Simulation summary

CsNaTiO3 (space group Cmcm), H substituting for O (6-fold site), 1 in 18
functional: RS-DDH
theoretical energy separation between the highest filled and lowest empty states: 3.535 eV
cell spin magnetic moment: 1 μ_B
maximum spin magnetic moment on a single atom: 0.682 μ_B

Zn3Zr (space group Pm-3m, #221)
functional: TM
mean density of states in a window of roughly ±0.4 eV centred on E_F: 0.642 states/eV per atom

RhNi3 (space group Pm-3m)
functional: PBEsol
V/N: 11.3 Å³ per atom

In5GaP6 (space group P2)
functional: PBEsol
theoretical largest eigenvalue gap in the neighborhood of the Fermi level: 0.696 eV
theoretical energy separation between the highest filled and lowest empty states: 0.696 eV

Sc2AsSe (space group R-3m)
functional: HSE06
remark: doubtful: it includes the strain energy of another functional's geometry
E_f: -1.74 eV/atom

AgCu3 (space group P4/mmm)
functional: r2SCAN
V/N: 12.9 Å³ per atom

AgCuSr (space group I-4m2, #119)
functional: PET-MAD-S 1.6 (machine-learned potential)
second-order elastic constant C44: 17.83 GPa
Poisson's ratio (Voigt–Reuss–Hill average): 0.337
longitudinal wave velocity of the polycrystalline aggregate: 3.518 km/s
transverse wave speed c_T in a polycrystalline solid: 1.742 km/s
Debye temperature (elastic): 200.4 K

In6LaY (space group P4/mmm, #123), point defect Sr_La, 1 in 4
functional: TM
mean density of states in a window of roughly ±0.4 eV centred on E_F: 0.466 states/eV per atom

Ag2Ba8PtRh (space group P2/m, #10), neutral point defect V_Ag, 24-atom cell
functional: r2SCAN
average outward displacement of the defect's nearest neighbors: 0.004 Å
greatest distance moved by any host atom: 0.059 Å

Hg2MgSSe2 (space group Cmc2_1, #36), (010) surface plane, 3.6 Å film
functional: HSE06
theoretical energy band gap: 2.36 eV

Bi3SbSe4Cl4 (space group Cm)
functional: MACE-MPA-0+D3(BJ) (machine-learned potential)
E_f: -0.75 eV/atom

Fe13Co3 (space group P4/mmm), neutral Co vacancy (site 1 of 3), 32-atom cell, Co-rich
functional: PET-OMat-S (machine-learned potential)
defect formation enthalpy ΔH_f: 2.31 eV

Ag5SSe2 (space group Imm2, #44), (100) surface plane, 8.8 Å film
functional: PBEsol
remark: doubtful: the cells may differ in a second way, such as a distortion that only some of them made, so their differences needn't come from the stated change
surface formation energy: 0.26 J/m2

AsBa2BiHg (space group Cmc2_1, #36), (100) surface plane, 4.8 Å film
functional: r2SCAN
conduction band minimum below the vacuum level: 1.66 eV

Fr2PoCl4Br2 (space group I4/mmm), (100) surface, 7.7 Å film
functional: HSE12
conduction band minimum below the vacuum level: 3.18 eV

niobium monoxide (NbO) (space group Pm-3m, #221)
functional: LDA
mean density of states in a window of roughly ±0.4 eV centred on E_F: 0.387 states/eV per atom

AlBInP3 (space group Pmn2_1, #31)
functional: LDA
remark: doubtful: it includes the strain energy of another functional's geometry
E_f: -0.22 eV/atom

CoGeMn (space group P-62m, #189)
functional: r2SCAN
remark: doubtful: it relaxed to a cell whose proportions differ from the given one's by over 8%
transverse wave speed c_T in a polycrystalline solid: 2.707 km/s
Debye temperature (elastic): 382.4 K

alpha-germanium monoselenide, point defect Si_Ge, 1 in 16
functional: SCAN+rVV10
remark: doubtful: it includes the strain energy of another functional's geometry
substitution energy E_sub: 0.49 eV

F6HPd (space group C2/m, #12)
functional: HSE06+D3(BJ)
mean density of states in a window of roughly ±0.4 eV centred on E_F: 0.275 states/eV per atom

CdHg5Mg2S8 (space group I-42m, #121)
functional: r2SCAN50
theoretical energy band gap: 3.69 eV

Sc4IrCo2 (space group R-3m)
functional: PET-OMat-S (machine-learned potential)
E_f: -0.47 eV/atom

Mn2Hg5, (100) film, about 10 Å thick
functional: r2SCAN
remark: doubtful
E_vac − E_F: 4.13 eV

AlBi2Ga (space group I-42d, #122), (110) surface plane, 4.5 Å film
functional: HSE12
VBM depth below vacuum: 4.95 eV